Simulation summary

| compound | space group | case | theory | remark | result |
|---|---|---|---|---|---|
| ScTiAl6 | P4/mmm | - | r²SCAN | - | lattice constant a 4.023 angstrom; lattice constant c 8.035 angstrom; mass density 3.253 g/cm3; average nearest-neighbor distance 2.814 angstrom |
| Ba2AuCuP2 | P-6m2 | - | r2SCAN+rVV10 | - | formation energy -0.95 eV per atom |
| V2CP2 | C2/m | - | DFT-LDA | - | average volume per atom 11.1 A^3/atom |
| Ba2RuInO6 | Fm-3m | under biaxial strain of +1% in the (111) plane | B1WC | not the ground state | total magnetic moment per atom 0.30 Bohr magnetons per atom |